DFT results

We ran r2SCAN meta-GGA on the (110) surface of LiCuSb (F-43m) and found that its surface energy per unit area is 0.82 J m⁻².